An O atom (bonded to 2 In and 2 Ga; 3.45 Å from the defect) at interstitial H (charge -1; as a hydroxyl; nearest metals In at 2.5 Å, Ga at 2.7 Å, In at 2.8 Å, In at 2.8 Å and In at 3.1 Å) in amorphous indium gallium oxide with an atomic In:Ga ratio of 3:1 was studied in DFT (r2SCAN) (remark: such values missed their lab check; a learned potential made the glass; metals trap two of the electrons, and in HSE06 such forms are almost never as stable as charge +1), where its electric quadrupole coupling constant C_Q of the O-17 nucleus equals 1.63 MHz and its electric-field-gradient (EFG) asymmetry η equals 0.69.

Ga diffusion via vacancies in Ni3Si (trinickel silicide) [Pm-3m] (Ni-site substitutional–vacancy pair, vacancy also on the Ni site) was studied in optB86b-vdW on r2SCAN geometries (remark: not checked against measurements; an upper bound; activation energies built on it missed their lab check), where its activation energy for migration in three dimensions equals 0.96 eV and its highest saddle-point energy for solute jumps, relative to the most stable solute–vacancy pair equals 0.64 eV.

Within LAK on r2SCAN geometries, an In atom (bonded to 5 O at 2.07 to 2.23 Å) in amorphous In-Zn oxide (In:Zn = 2:1) (defect-free, quenched sample 7) (remark: such values missed their lab check, which had only other elements; a learned potential made the glass; the sign means little, as η is near 1) is found to have a C_Q(¹¹⁵In) of 226 MHz.

the elementary step NH3* → NH2* + H* on the Si termination of TaSi2(10-12) at 7.9 nm⁻² N precoverage (1.53 nm² of surface per periodic cell) was studied in harmonic transition-state theory on r2SCAN+rVV10//rev-vdW-DF2 (remark: the same calculation in rev-vdW-DF2 missed its lab check on clean surfaces' barriers; the surface itself rearranges; the barrier may be too high, as the path starts above the reactants' lowest state; the layer rearranges into a higher form than its reference, and a lower one may exist; the search may have missed a lower arrangement of the layer; may include a further rebuilding of the surface), where its log10 k_f(200 °C) in s⁻¹ equals -0.6, its log10 k_f(300 °C) in s⁻¹ equals 1.8, its log10 k_f(400 °C) in s⁻¹ equals 3.5 and its log10(k_rev/s⁻¹) at 300 °C, per site at unit coverages equals -8.5.

gaseous As(NH2)(NHtBu)2 (name: aminobis(tert-butylamino)arsine) was studied in binary-encounter-Bethe (BEB) theory on G0W0 levels//ωB97X-D3(BJ) (remark: not checked against measurements), where its electron-impact ionisation rate coefficient for Maxwellian electrons at kT = 2 eV equals 1.1e-15 m³/s, its electron-impact ionisation rate coefficient for Maxwellian electrons at kT = 3 eV equals 8e-15 m³/s, its electron-impact ionisation rate coefficient for Maxwellian electrons at kT = 5 eV equals 5e-14 m³/s and its electron-impact ionisation rate coefficient for Maxwellian electrons at kT = 10 eV equals 2.5e-13 m³/s.

the WOF4·CH3CH(CH3)OH reactant complex preceding gas-phase protolysis to WO(CH3CH(CH3)O)F3 + HF (multiplicity: singlet) was studied in PBE0-D3(BJ)//ωB97X-D3(BJ) (remark: not checked against measurements), where its enthalpy relative to the separated reactants at 298 K equals -86.5 kJ mol⁻¹.

Within HSE06 on r2SCAN geometries, an O atom (bonded to 1 In and 2 Ga; 2.78 Å from the defect) at an O vacancy holding two H (charge 0; as two H on metals; the missing O was bonded to 3 In and 1 Ga; nearest metals Ga at 1.9 Å, In at 2.3 Å, In at 2.4 Å, In at 2.8 Å and Zn at 3.3 Å) in low-density amorphous InGaZnO4 (5.53 g/cm³) (remark: such values missed their lab check; a learned potential made the glass; includes a lasting rearrangement of the glass) is found to have an electric quadrupole coupling constant C_Q of the O-17 nucleus of 5.63 MHz.

Within HSE06 on r2SCAN+rVV10 geometries, In-doped layered hexagonal GaN (8.33% of cation sites, layers held flat) (epitaxially strained to the (0001) plane of the wurtzite phase at +3% biaxial strain, single Ga44In4N48 SQS) (remark: not checked against measurements) is found to have a valence-band maximum (VBM) position vs. that of the WZ film, with energies lined up at the anions of 0.28 eV and a lowest unoccupied eigenvalue with the wurtzite film's set to zero (anion alignment) of 0.32 eV.

BN(C(CH3)(NCH3))(CH3)* → Me-amd* + B* on Co(0001) (Me-amd: N,N'-dimethylacetamidinate) was studied in RPBE//rev-vdW-DF2 (remark: not checked against measurements), where its reaction energy at infinite separation of the adsorbed species equals 1.65 eV.

Within DD-PBE0 on HSE06 geometries, an Al-on-Y substitution adjacent to an Al-on-Y substitution in bixbyite yttrium sesquioxide (charge -1, spin 1/2, on the Y site with 6 O at a mean 2.28 Å and the Y site with 6 O at a mean 2.28 Å, about C1 symmetry, nucleus: Y with 6 O at 2.21 to 2.41 Å, with the most spin) is found to have a net unpaired spin inside the atomic Voronoi polyhedron of 0.199 electrons.

An O atom (bonded to 2 In and 1 Ga; 3.08 Å from the defect) at interstitial H (charge -1; as H on metal; nearest metals In at 1.8 Å, Ga at 1.9 Å, Ga at 2.7 Å, Ga at 3.2 Å and In at 3.2 Å) in amorphous phase of In-Ga-Zn-O with 2:1:1 cation stoichiometry was studied in DFT (r2SCAN) (remark: such values missed their lab check; a learned potential made the glass; the structure isn't a minimum in HSE06; usually not the lowest form at this charge; includes a lasting rearrangement of the glass), where its electric quadrupole coupling constant C_Q of the O-17 nucleus equals 4.86 MHz and its electric-field-gradient (EFG) asymmetry η equals 0.06.

An O-site vacancy adjacent to a La-on-Zr substitution in monoclinic zirconium(IV) oxide [P21/c] (most stable configuration of each charge state) was studied in DD-r2SCAN (remark: not checked against measurements), where its (+1/0) defect level above the top of the valence band equals 4.29 eV, its rate of change with pressure of E_T − E_V for the (+1/0) level equals 2 meV/GPa and its pressure coefficient of E_C − ε(+1/0) equals 0 meV/GPa.

A Si-on-C antisite defect adjacent to a Mg-on-Si substitution in 4H-carborundum [P63mc] (4H polytype, charge +1, spin 1/2, on the hexagonal site of Si and the quasi-cubic site of C, about Cs symmetry, nucleus: C with 4 Si at 1.86 to 1.90 Å, 3.44 Å from the atom with the most spin, mean of 2 alike) was studied in PBEsol on HSE06 geometries (remark: this charge is never the stable one), where its isotropic ¹³C hyperfine coupling constant equals 5.61 MHz, its anisotropic ¹³C HFC A_aniso (A∥ = A_iso + 2A_aniso) equals 2.37 MHz and its net unpaired spin inside the atomic Voronoi polyhedron equals 0.021 electrons.

Mn on Ni's site in Ni2Si [Pnma] (the lowest of the inequivalent sites, rich limits set by the pure elements or spontaneous vacancies, ignoring other compounds) was studied in PBEsol on r2SCAN geometries (remark: not checked against measurements), where its solution energy of Mn under Ni-rich conditions, relative to bulk Mn equals 0.80 eV and its solution energy of Mn under Si-rich conditions, relative to bulk Mn equals -0.14 eV.

Interstitial Mn in cubic BAs [F-43m] was studied in DD-RSH-CAM (remark: a lower state may be missing; this method missed its lab check on levels), where its ZPL position for electron capture by a center of charge +2 equals 1.03 eV, its d_FC (electron capture, initial charge state +2) equals 0.09 eV, its average phonon energy ⟨ħω⟩ for electron trapping at a defect of charge +2 equals 55 meV, its Huang–Rhys factor S (lower bound, electron capture, q = +2) equals 1.7, its classical ΔE_b for nonradiative electron capture at charge +2 equals 2.39 eV and its vertical emission energy for radiative electron capture by the +2 state equals 0.94 eV.

The band of the bend of OH bonded to Si (mixed with the Si-O stretch of OH bonded to Si; motion of the slab's own bonds; one mode per cell) at the reacting site after the step O-H* + O-Ru(EtCp)* → (O)2Ru* + EtCpH (earlier: Ru(EtCp)(dmpd) binds at O-H and loses dmpd as Hdmpd; dmpd = 2,4-dimethylpentadienyl) on amorphous SiO2 with 4.1 OH per nm² (1.5 nm² cell) was studied in DFT-PBEsol (remark: not checked against measurements; one small patch, and a learned potential made the glass; the product may have lower forms), where its IR intensity per cell from the dynamic dipole normal to the surface equals 110 km/mol.

the aqueous cleavage of the Si-O bond of Si(OSiH3)2(O⁻)-OSiH3 (a cluster model of SiO2 in an alkali) by acid hydrolysis with H3O⁺ (3 extra explicit H2O, [etchant] = 1 M, associative pathway) was studied in LC-ωPBE-D3(BJ)/SMD//B3LYP-D4 (remark: this method missed its lab check), where its G_rel of the reactant complex (RC) at 25 °C, with the infinitely separated reactants set to zero equals -54.2 kJ mol⁻¹, its Gibbs free energy of the first intermediate (adduct) relative to the separated reactants at 25 °C equals -12.8 kJ mol⁻¹, its Gibbs energy ΔG of the 2nd intermediate (addition complex) relative to the infinitely separated reactants at 25 °C equals 12.5 kJ mol⁻¹, its Gibbs free energy of the third intermediate (adduct) relative to the separated reactants at 25 °C equals 1.7 kJ mol⁻¹, its ΔG_TS4 relative to the sum of the isolated reactants (Si-O scission, T = 25 °C) equals 7.0 kJ mol⁻¹ and its Gibbs energy ΔG of the post-reactive complex relative to the reactants at infinite separation (25 °C) equals -44.2 kJ mol⁻¹.

An ordered monolayer of the phosphonic acid C18H39O3P (R-PO(OH)2 → RPO3H* + H*, R = octadecyl, H* on a surface anion) on adsorbate-free AlN(10-10) was studied in optB88-vdW on rev-vdW-DF2 geometries (remark: not checked against measurements; a small difference, which magnifies errors; at one density or more, protons moved, so the layer isn't quite the equation's product), where its incremental reaction energy per added molecule (2.59 → 3.24 nm⁻², negative if exothermic) equals -8.9 eV.

An O atom (neighbours Zn at 2.01 Å (which has 4 O), Zn at 2.02 Å (4 O), In at 2.07 Å (4 O), Zn at 2.13 Å (5 O); 2.55 Å from the defect) at an O vacancy (charge 0; the missing O was bonded to 3 In and 2 Zn; nearest metals In at 1.5 Å, Zn at 2.2 Å, Zn at 2.3 Å, In at 2.6 Å and In at 2.6 Å) in amorphous indium zinc oxide with an atomic In:Zn ratio of 1:5 was studied in r2SCAN with half a core hole (remark: such values missed their lab check; a learned potential made the glass), where its ΔE_onset (O K-edge XAS, relative to the same atom without the defect) equals -1.07 eV and its O K-edge XAS spectral centroid relative to that of the same atom in the absence of the defect equals -0.53 eV.

An interstitial F atom in Hf (hafnium metal) [P63/mmc] (p(HF) = p(H2) = 1 bar, assuming no compound formation) was studied in PBEsol on rescaled r2SCAN geometries (remark: not checked against measurements; beyond the dilute limit, so only a formal value), where its log10 of the fluorine solubility (atoms per host atom) at 100 °C equals 5.3, its log10 of the fluorine solubility (atoms per host atom) at 400 °C equals 1.0 and its log10 of the fluorine solubility (atoms per host atom) at 800 °C equals -0.9.

Within optB88-vdW//rev-vdW-DF2, the reaction AlCl₂* + CuI* → AlCl₂I* + Cu* on Al/Cu-terminated η2-CuAl(001) (axes b < c < a) (remark: this method puts whole depositions too far uphill) is found to have a reaction energy at infinite separation of the adsorbed species of 0.23 eV.

A Ga atom (neighbours O at 1.85, 1.87 and 1.88 Å; H at 1.64 Å; nearest metal Zn at 3.07 Å; 1.64 Å from the defect) at an O vacancy holding one H (charge +1; as H on metal; the missing O was bonded to 1 Ga and 3 Zn; nearest metals Ga at 1.8 Å, Zn at 2.0 Å, Zn at 2.3 Å, Zn at 2.8 Å and Ga at 3.4 Å) in amorphous phase of In-Ga-Zn-O with 1:3:6 cation stoichiometry was studied in LAK ΔSCF on r2SCAN geometries (remark: not checked against measurements; a learned potential made the glass; without the cell's charged background, about 0.2 eV higher per unit of positive charge), where its Ga 2p core-level binding energy shift relative to the Ga average in the defect-free film equals 0.23 eV.

Sb impurity in MoSi2 (moly disilicide) [I4/mmm] (element-rich limits at μ_i = μ_i(pure element) or where a vacancy formation energy reaches zero, other compounds neglected) was studied in RPBE on r2SCAN geometries (remark: not checked against measurements; may not be converged with the cell's size; this route is in doubt), where its activation energy for interstitial diffusion at equilibrium under Mo-rich conditions, referenced to the most stable site equals 8.43 eV and its activation energy for interstitial diffusion at equilibrium under Si-rich conditions, referenced to the most stable site equals 7.74 eV.

Within LAK on r2SCAN geometries, an O atom (bonded to 3 Ga; 2.38 Å from the defect) at an O vacancy with one H 4.1 Å away (charge +1; as H on metal; the missing O was bonded to 3 Ga; the metals nearest to the vacant site are Ga at 2.2 Å, Ga at 2.6 Å, Ga at 2.9 Å, Ga at 3.1 Å and Ga at 3.1 Å) in amorphous indium gallium oxide with an atomic In:Ga ratio of 1:5 (remark: such values missed their lab check; a learned potential made the glass) is found to have an electric quadrupole coupling constant C_Q of the O-17 nucleus of 5.14 MHz.

Within DFT (r2SCAN), a Zn-on-Ga substitution adjacent to a Si-on-Ga substitution in CuAu-type In0.5Ga0.5As (In and Ga in alternate (001) planes (the real alloy is mostly random), charge 0, atom: Si with 4 As at 2.37 to 2.41 Å, part of the defect) is found to have a ground-state partial charge on silicon from Bader analysis of 1.16 e.

The 36 Zn atoms in amorphous phase of In-Ga-Zn-O with 2:1:3 cation stoichiometry (non-defective cell, melt-quench realization 7) was studied in LAK on r2SCAN geometries (remark: such values missed their lab check; a learned potential made the glass), where its mean absolute ⁶⁷Zn NQCC (C_Q) over all Zn nuclei equals 22.4 MHz, its mean absolute ⁶⁷Zn quadrupolar coupling constant C_Q over the 30 sites coordinated by 4 O atoms equals 22.4 MHz and its mean absolute ⁶⁷Zn quadrupolar coupling constant C_Q over the 5 sites coordinated by 5 O atoms equals 16.1 MHz.

Within PBEsol on rescaled r2SCAN geometries, a free-standing 0.5 nm thick (100) film of Al2Sc [Fd-3m] (5 atomic layers, both faces Al-terminated) is found to have a g(E_F), electronic density of states per atom at the Fermi level of 0.398 states/(eV atom).

a monolayer of SnS-type Sn2SeTe whose upper sublayer holds Sn and Se and whose lower sublayer holds Sn and Te (energy-minimized from a polar starting model) was studied in PBEsol with spin-orbit coupling (remark: not checked against measurements), where its minus the ionisation energy measured to the vacuum above, at 0.80 of the way from Γ to X equals -4.010 eV and its conduction band minimum relative to the vacuum above (at 0.16 of the way from X to S) equals -3.584 eV.

Pbcn-phase HfO2 with Sc and V substituting 3.12% and 3.12% of the cations, respectively (fully relaxed, single Hf30ScVO64 SQS) was studied in HSE06 on r2SCAN+rVV10 geometries (remark: not checked against measurements), where its E − E_Pca2_1 equals -17.0 meV per formula unit.

Within rev-vdW-DF2, Si3H8* → SiH3SiH2SiH2* + H* on a RuSi(110) slab (CsCl type, Ru/Si-terminated) with a preadsorbed O coverage of 12.3 nm⁻² (0.97 nm² of surface per periodic cell) (remark: this method missed its lab check on clean surfaces' barriers; the surface itself rearranges; the layer rearranges into a lower form than its reference; an adsorbed state may be short-lived; it may split as it lands; the layer has a lower arrangement that the search missed; counts from the reactant's rearranged layer; the search may have missed a lower arrangement of the layer; may include a further rebuilding of the surface) is found to have an activation barrier relative to the adsorbed reactant of 0.71 eV.

An O atom (bonded to 4 Zn; 2.80 Å from the defect) at an O vacancy holding one H (charge +1; as H on metal; the missing O was bonded to 1 In, 1 Ga and 2 Zn; nearest metals Ga at 1.8 Å, Zn at 2.0 Å, In at 2.5 Å, Zn at 2.6 Å and Ga at 3.2 Å) in amorphous phase of In-Ga-Zn-O with 1:1:4 cation stoichiometry was studied in LAK on r2SCAN geometries (remark: such values missed their lab check; a learned potential made the glass), where its electric quadrupole coupling constant C_Q of the O-17 nucleus equals 2.86 MHz.

Within DFT (r2SCAN), wurtzite ZnS with 4.17% Cd on the cation sublattice (unstressed single-domain crystal, disorder represented by a single Zn46Cd2S48 quasirandom cell) (remark: not checked against measurements) is found to have a stiffness matrix element C11 of 125 GPa, a stiffness matrix element C12 of 58 GPa, a stiffness matrix element C13 of 45 GPa, a stiffness matrix element C33 of 148 GPa and a stiffness matrix element C44 of 29 GPa.